| crystal | symmetry | system | method | remark | energy of the lowest plasmon for the best-conducting or the mean polarisation [eV] |
|---|---|---|---|---|---|
| tetragonal Ca3In10Sb2Te | P4/mmm | - | r2SCAN, for the best-conducting or the mean polarisation | - | 12.13 |
| ThSbSe | P4/nmm | - | r2SCAN+rVV10, for the best-conducting or the mean polarisation | above a zero of ε1 at 1.95 eV that is too damped to count | 16.32 |
| cubic Ba2O6PbTl | Fm-3m | wavelength: 633, thickness: 200 | PBEsol, for the best-conducting or the mean polarisation | - | 1.86 |
| orthorhombic MgNiPb | Pnma | - | r2SCAN, for the best-conducting or the mean polarisation | - | 13.42 |
| orthorhombic CaCdPt | Pnma | - | r2SCAN, for the best-conducting or the mean polarisation | above a zero of ε1 at 7.35 eV that is too damped to count | 10.53 |
| hexagonal AgSnY | P63mc | - | r2SCAN, for the best-conducting or the mean polarisation | above a zero of ε1 at 0.38 eV that is too damped to count | 12.88 |
| tetragonal Hg4Mg5Sb | P4/mmm | - | r2SCAN+rVV10, for the best-conducting or the mean polarisation | - | 10.26 |
| trigonal IrPd2Te6 | P-31m | - | r2SCAN+rVV10, for the best-conducting or the mean polarisation | above a zero of ε1 at 4.94 eV that is too damped to count | 19.22 |